{"compound": "RP Sr4Ti3O10", "system": "(001) film clamped to the lattice of LaNiO3, space group Cmce", "method": "r²SCAN+rVV10", "remark": "not checked against measurements; the Ruddlesden-Popper cell can't hold tilts that may lower it", "Ti effective coordination number": 5.9, "maximum deviation of titanium from its ideal crystallographic position [Å]": 0.04, "maximum deviation of oxygen from its ideal crystallographic position [Å]": 0.26}
{"compound": "P-doped rutile TiO2 (4 P on Ti sites and 1 Ti vacancy per 12 formula units)", "system": "relaxed to zero stress, lowest-energy configuration sampled, SG C2", "method": "r²SCAN+rVV10", "remark": "not checked against measurements; the rutile cell is partly reconstructed", "Ti effective coordination number": 4.9, "maximum deviation of titanium from its ideal crystallographic position [Å]": 1.85, "maximum deviation of oxygen from its ideal crystallographic position [Å]": 1.58}
{"compound": "perovskite phase of PbTiO3", "system": "(111) layer biaxially strained by -2%, P1 space group", "method": "r²SCAN+rVV10", "remark": "not checked against measurements; functionals give different space groups; one mode may be slightly unstable", "Ti effective coordination number": 5.2, "maximum deviation of titanium from its ideal crystallographic position [Å]": 0.24, "maximum deviation of oxygen from its ideal crystallographic position [Å]": 0.03}